Q: What does r²SCAN give for an O atom (bonded to 2 In and 2 Ga; 3.47 Å from the defect) at interstitial H (charge -1; as a hydroxyl; nearest metals In at 2.6 Å, In at 2.7 Å, In at 2.7 Å, In at 3.0 Å and In at 3.1 Å) in amorphous mixed oxide of indium, gallium and zinc in the atomic proportions 4:1:1 (remark: not checked against measurements; a learned potential made the glass; it may ionize in a larger cell; metals trap two of the electrons, and in HSE06 such forms are almost never as stable as charge +1; without the cell's charged background, about 0.2 eV higher per unit of positive charge; with the core hole its sign may differ)?
A: The initial-state O 1s binding-energy shift (relative to its element's mean in the defect-free film) is 0.15 eV and the initial-state O 1s binding-energy shift (relative to the same atom without the defect) is 0.00 eV.